Relaxed structures from a DFT study of CH3N(CH2)CH2 adsorbed on Al/Cu-terminated θ-CuAl2(101)

They can include metastable forms and reference structures, such as a clean host or a free molecule. Learned potentials proposed many of the starting structures, and made any amorphous part.

A slab (Al48C3Cu24H7N), relaxed in rev-vdW-DF2 with the first 30 atoms held:
83
Lattice="12.0884 0 0 -3.0221 11.6434 0 0 0 22.5" pbc="T T F"
Al 3.979 2.763 6
Al 10.023 2.763 6
Al 0.957 6.644 6
Al 7.001 6.644 6
Al -2.065 10.525 6
Al 3.979 10.525 6
Cu 0 1.254 6.348
Cu 6.044 1.254 6.348
Cu 3.022 5.135 6.348
Cu 9.066 5.135 6.348
Cu 0 9.016 6.348
Cu 6.044 9.016 6.348
Al 0.957 3.626 6.696
Al 7.001 3.626 6.696
Al 3.979 7.507 6.696
Al 10.023 7.507 6.696
Al 0.957 11.388 6.696
Al 7.001 11.388 6.696
Al 2.065 1.235 7.896
Al 8.11 1.235 7.896
Al -0.957 5.116 7.896
Al 5.088 5.116 7.896
Al 2.065 8.997 7.896
Al 8.11 8.997 7.896
Cu 3.022 3.607 8.244
Cu 9.066 3.607 8.244
Cu 0 7.488 8.244
Cu 6.044 7.488 8.244
Cu 3.022 11.369 8.244
Cu 9.066 11.369 8.244
Al 5.074 2.077 8.613
Al 11.083 2.063 8.608
Al 2.047 5.958 8.581
Al 8.105 5.966 8.595
Al -0.98 9.847 8.586
Al 5.1 9.867 8.589
Al 0.955 3.564 9.725
Al 7.001 3.574 9.725
Al 3.972 7.463 9.729
Al 10.049 7.439 9.752
Al 0.957 11.32 9.76
Al 7.028 11.342 9.861
Cu 2.993 2.036 10.13
Cu -0.013 5.928 10.126
Cu 6.018 5.937 10.101
Cu 3.003 9.812 10.134
Cu 9.062 9.801 10.145
Cu 9.084 2.023 10.272
Al 7.067 8.202 10.44
Al 7.022 0.506 10.545
Al 10.075 4.312 10.545
Al 3.947 4.414 10.475
Al 0.944 8.275 10.497
Al 0.834 0.564 10.594
Al 5.064 2.063 11.648
Al 5.046 9.615 11.581
Al -1.008 9.782 11.627
Al 2.027 5.914 11.653
Al 8.037 5.861 11.672
Cu 3.036 0.451 12.022
Al 11.072 2.092 12.009
Cu 0.098 4.362 12.013
Cu 5.972 4.377 11.969
Cu 9.134 8.116 12.018
Cu 3.003 8.2 12.025
Cu 9.007 0.219 12.133
Al 1.766 2.623 12.303
Al 7.968 3.039 12.268
Al 4.699 6.474 12.322
Al 7.67 10.05 12.344
Al 1.647 10.29 12.342
Al -1.31 6.378 12.356
C 10.557 1.618 13.924
N 9.17 1.085 14.026
C 8.213 2.214 14.073
H 11.258 0.816 14.216
H 7.216 1.816 14.331
H 10.697 2.453 14.642
H 8.496 2.931 14.872
H 6.687 11.012 15.138
C 9.003 0.208 15.201
H 4.956 11.453 15.221
H 9.194 0.777 16.13

A slab (Al48C3Cu24H7N), relaxed in rev-vdW-DF2 with the first 30 atoms held:
83
Lattice="12.0884 0 0 -3.0221 11.6434 0 0 0 22.5" pbc="T T F"
Al 3.979 2.763 6
Al 10.023 2.763 6
Al 0.957 6.644 6
Al 7.001 6.644 6
Al -2.065 10.525 6
Al 3.979 10.525 6
Cu 0 1.254 6.348
Cu 6.044 1.254 6.348
Cu 3.022 5.135 6.348
Cu 9.066 5.135 6.348
Cu 0 9.016 6.348
Cu 6.044 9.016 6.348
Al 0.957 3.626 6.696
Al 7.001 3.626 6.696
Al 3.979 7.507 6.696
Al 10.023 7.507 6.696
Al 0.957 11.388 6.696
Al 7.001 11.388 6.696
Al 2.065 1.235 7.896
Al 8.11 1.235 7.896
Al -0.957 5.116 7.896
Al 5.088 5.116 7.896
Al 2.065 8.997 7.896
Al 8.11 8.997 7.896
Cu 3.022 3.607 8.244
Cu 9.066 3.607 8.244
Cu 0 7.488 8.244
Cu 6.044 7.488 8.244
Cu 3.022 11.369 8.244
Cu 9.066 11.369 8.244
Al 5.059 2.083 8.58
Al 11.11 2.088 8.573
Al 2.044 5.961 8.603
Al 8.094 5.971 8.587
Al -0.971 9.847 8.581
Al 5.073 9.83 8.59
Al 0.981 3.536 9.706
Al 6.996 3.577 9.735
Al 6.984 11.36 9.686
Al 4.005 7.432 9.761
Al 9.991 7.482 9.78
Al 0.969 11.332 9.754
Cu 3.007 2.033 10.142
Cu 9.041 2.052 10.136
Cu 3.02 9.804 10.139
Cu 9.048 9.81 10.134
Cu -0.028 5.915 10.159
Cu 6.082 5.935 10.2
Al 0.971 0.492 10.488
Al 6.995 0.503 10.498
Al 3.971 4.371 10.498
Al 9.954 4.4 10.54
Al 0.985 8.255 10.498
Al 7.024 8.258 10.489
Al 11.082 1.967 11.626
Al 2.02 5.888 11.642
Al -0.974 9.766 11.617
Al 5.015 1.97 11.663
Al 5.069 9.771 11.651
Cu 0.079 4.229 11.931
Al 8.022 5.764 11.942
Cu 3.043 0.407 12.032
Cu 9.04 0.456 12.021
Cu 5.985 4.264 12.024
Cu 3.058 8.2 12.028
Cu 9.039 8.32 12.076
Al -1.288 6.483 12.215
Al 7.793 10.493 12.223
Al 7.685 2.54 12.316
Al 4.665 6.39 12.338
Al 1.703 10.306 12.334
Al 1.674 2.463 12.36
C 8.364 7.655 13.842
N 8.54 6.173 13.911
C 9.998 5.859 13.978
H 7.29 7.871 13.962
H 10.124 4.774 14.107
H 8.912 8.129 14.676
H -1.652 6.368 14.858
H 7.935 4.489 15.044
H 6.742 5.816 14.969
C 7.812 5.581 15.055
H 8.21 5.991 15.999

A slab (Al48C3Cu24H7N), relaxed in rev-vdW-DF2 with the first 30 atoms held:
83
Lattice="12.0884 0 0 -3.0221 11.6434 0 0 0 22.5" pbc="T T F"
Al 3.979 2.763 6
Al 10.023 2.763 6
Al 0.957 6.644 6
Al 7.001 6.644 6
Al -2.065 10.525 6
Al 3.979 10.525 6
Cu 0 1.254 6.348
Cu 6.044 1.254 6.348
Cu 3.022 5.135 6.348
Cu 9.066 5.135 6.348
Cu 0 9.016 6.348
Cu 6.044 9.016 6.348
Al 0.957 3.626 6.696
Al 7.001 3.626 6.696
Al 3.979 7.507 6.696
Al 10.023 7.507 6.696
Al 0.957 11.388 6.696
Al 7.001 11.388 6.696
Al 2.065 1.235 7.896
Al 8.11 1.235 7.896
Al -0.957 5.116 7.896
Al 5.088 5.116 7.896
Al 2.065 8.997 7.896
Al 8.11 8.997 7.896
Cu 3.022 3.607 8.244
Cu 9.066 3.607 8.244
Cu 0 7.488 8.244
Cu 6.044 7.488 8.244
Cu 3.022 11.369 8.244
Cu 9.066 11.369 8.244
Al 5.061 2.069 8.617
Al 11.097 2.076 8.595
Al 2.053 5.961 8.585
Al 8.111 5.978 8.59
Al -0.967 9.847 8.59
Al 5.084 9.855 8.577
Al 0.961 3.565 9.74
Al 7 3.584 9.704
Al 3.986 7.455 9.745
Al 10.043 7.451 9.754
Al 0.957 11.329 9.763
Al 6.983 11.346 9.817
Cu -0.001 5.938 10.13
Cu 6.037 5.925 10.124
Cu 3 9.81 10.136
Cu 9.064 9.816 10.133
Cu 2.975 2.039 10.158
Cu 9.097 2.05 10.236
Al 6.992 0.527 10.49
Al 10.089 4.331 10.53
Al 3.993 4.383 10.496
Al 7.066 8.218 10.474
Al 0.959 8.271 10.505
Al 0.794 0.569 10.623
Al 2.063 5.914 11.634
Al 5.061 9.668 11.561
Al -1.001 9.782 11.629
Al 5.082 2.038 11.673
Al 8.068 5.857 11.672
Cu 3.035 0.445 12.03
Cu 6.05 4.337 12.011
Cu 0.113 4.373 12.005
Cu 3.041 8.206 12.032
Cu 9.104 8.17 12.027
Cu 8.952 0.314 12.091
Al 10.975 2.072 12.125
Al 1.691 2.564 12.345
Al 7.966 2.885 12.282
Al -1.314 6.423 12.33
Al 4.723 6.445 12.332
Al 1.657 10.295 12.345
Al 7.739 10.258 12.316
C 8.321 0.972 13.896
C 10.211 2.499 13.992
H 7.234 0.893 14.063
N 8.721 2.411 14.051
H 10.501 3.531 14.246
H 8.835 0.374 14.67
H 10.63 1.828 14.768
H 7.069 2.973 15.251
C 8.166 3.042 15.27
H 8.457 4.101 15.301
H 8.557 2.523 16.16

A slab (Al48C3Cu24H7N), relaxed in rev-vdW-DF2 with the first 30 atoms held:
83
Lattice="12.0884 0 0 -3.0221 11.6434 0 0 0 22.5" pbc="T T F"
Al 3.979 2.763 6
Al 10.023 2.763 6
Al 0.957 6.644 6
Al 7.001 6.644 6
Al -2.065 10.525 6
Al 3.979 10.525 6
Cu 0 1.254 6.348
Cu 6.044 1.254 6.348
Cu 3.022 5.135 6.348
Cu 9.066 5.135 6.348
Cu 0 9.016 6.348
Cu 6.044 9.016 6.348
Al 0.957 3.626 6.696
Al 7.001 3.626 6.696
Al 3.979 7.507 6.696
Al 10.023 7.507 6.696
Al 0.957 11.388 6.696
Al 7.001 11.388 6.696
Al 2.065 1.235 7.896
Al 8.11 1.235 7.896
Al -0.957 5.116 7.896
Al 5.088 5.116 7.896
Al 2.065 8.997 7.896
Al 8.11 8.997 7.896
Cu 3.022 3.607 8.244
Cu 9.066 3.607 8.244
Cu 0 7.488 8.244
Cu 6.044 7.488 8.244
Cu 3.022 11.369 8.244
Cu 9.066 11.369 8.244
Al 5.091 2.083 8.644
Al 11.099 2.073 8.597
Al 2.05 5.958 8.581
Al 8.095 5.971 8.583
Al 5.077 9.848 8.574
Al -0.975 9.852 8.582
Al 0.956 3.566 9.74
Al 3.974 7.454 9.739
Al 7.043 3.592 9.76
Al 10.04 7.454 9.752
Al 0.953 11.329 9.759
Al 6.996 11.331 9.785
Cu -0.01 5.934 10.121
Cu 6.006 5.921 10.11
Cu 2.992 9.809 10.134
Cu 9.062 9.814 10.136
Cu 2.985 2.036 10.151
Cu 9.101 2.037 10.237
Al 7.048 8.189 10.434
Al 7.039 0.492 10.535
Al 10.063 4.349 10.516
Al 3.964 4.385 10.489
Al 0.946 8.271 10.5
Al 0.79 0.564 10.635
Al 2.037 5.91 11.638
Al 8.052 5.867 11.613
Al 5.043 9.662 11.552
Al -1.01 9.786 11.625
Al 5.07 2.033 11.691
Cu 3.028 0.447 12.03
Al 10.987 2.15 12.036
Cu 6.015 4.343 11.989
Cu 0.078 4.379 12.017
Cu 9.11 8.148 12.022
Cu 3.02 8.195 12.024
Cu 9.055 0.298 12.083
Al 1.699 2.586 12.321
Al 7.842 2.753 12.31
Al -1.328 6.405 12.328
Al 4.699 6.435 12.326
Al 7.643 10.083 12.267
Al 1.637 10.279 12.34
N 10.178 2.143 13.948
C 8.997 3.044 13.947
C 9.691 0.735 13.958
H 9.347 4.09 13.952
H 10.511 0.104 14.334
H 8.846 0.622 14.663
H 8.421 2.876 14.878
H -0.663 3.48 15.012
H -0.138 1.772 15.052
C 11.078 2.44 15.086
H 10.535 2.292 16.035

A slab (Al48C3Cu24H7N), relaxed in rev-vdW-DF2 with the first 30 atoms held:
83
Lattice="12.0884 0 0 -3.0221 11.6434 0 0 0 22.5" pbc="T T F"
Al 3.979 2.763 6
Al 10.023 2.763 6
Al 0.957 6.644 6
Al 7.001 6.644 6
Al -2.065 10.525 6
Al 3.979 10.525 6
Cu 0 1.254 6.348
Cu 6.044 1.254 6.348
Cu 3.022 5.135 6.348
Cu 9.066 5.135 6.348
Cu 0 9.016 6.348
Cu 6.044 9.016 6.348
Al 0.957 3.626 6.696
Al 7.001 3.626 6.696
Al 3.979 7.507 6.696
Al 10.023 7.507 6.696
Al 0.957 11.388 6.696
Al 7.001 11.388 6.696
Al 2.065 1.235 7.896
Al 8.11 1.235 7.896
Al -0.957 5.116 7.896
Al 5.088 5.116 7.896
Al 2.065 8.997 7.896
Al 8.11 8.997 7.896
Cu 3.022 3.607 8.244
Cu 9.066 3.607 8.244
Cu 0 7.488 8.244
Cu 6.044 7.488 8.244
Cu 3.022 11.369 8.244
Cu 9.066 11.369 8.244
Al 5.046 2.074 8.59
Al 11.144 2.093 8.617
Al 2.034 5.958 8.59
Al 8.085 5.951 8.589
Al 5.062 9.842 8.592
Al -0.975 9.85 8.574
Al 6.995 3.557 9.747
Al 3.973 7.451 9.731
Al 10.011 7.488 9.683
Al 0.971 11.31 9.724
Al 0.957 3.635 9.828
Al 7.011 11.328 9.759
Cu 9.028 2.026 10.131
Cu 6.014 5.912 10.113
Cu 2.999 9.786 10.145
Cu 9.044 9.803 10.147
Cu 2.99 2.054 10.162
Cu 0.002 5.936 10.179
Al 0.981 0.457 10.514
Al 6.998 0.473 10.503
Al 3.901 4.429 10.545
Al 9.962 4.394 10.455
Al 6.989 8.266 10.498
Al 0.984 8.184 10.572
Al 5.041 1.988 11.607
Al 11.063 1.971 11.613
Al -1.006 9.704 11.645
Al 8.01 5.903 11.68
Al 5.03 9.754 11.663
Al 2.039 5.843 11.937
Cu 3.052 0.372 11.965
Cu 9.063 0.422 12.032
Cu 6.044 4.304 12.016
Cu 3.056 8.177 12.043
Cu 9.032 8.207 12.039
Cu -0.255 4.306 12.069
Al 1.683 2.595 12.245
Al -1.401 6.488 12.196
Al 7.684 2.509 12.331
Al 4.822 6.516 12.268
Al 1.656 10.241 12.342
Al 7.696 10.296 12.351
C 2.292 3.651 13.868
H 3.393 3.709 13.857
C 0.254 4.993 13.92
N 1.748 5.048 13.863
H -0.083 5.978 14.291
H -0.074 4.254 14.673
H 1.989 3.164 14.815
H 3.402 5.822 14.944
C 2.304 5.819 15.002
H 1.948 6.858 14.951
H 1.984 5.358 15.952
